Computed values

Cu3AgN4C4O4 in P-1, no. 2
functional: LDA
remark: doubtful: it includes the strain energy of another functional's geometry
energy of mixing from AgNCO and CuNCO in the Cmcm structure: -8.275 meV/atom

CuAg3N4C4O4 in P-1, no. 2
functional: HSE06+D3(BJ)
remark: doubtful: it includes the strain energy of another functional's geometry
energy of mixing from AgNCO and CuNCO in the Cmcm structure: -2.127 meV/atom